Calculations on AlMe3 adsorbed on α-quartz SiO2(10-10) with 7.6 vicinal silanols per nm² (coverage 0.76 per nm², intact) with rev-vdW-DF2//r2SCAN+rVV10 (remark: the same calculation in r2SCAN+rVV10 missed its lab check; counts from the monomer, though the vapour can be largely dimers) yield a binding energy to the surface (negative if bound) of -0.94 eV.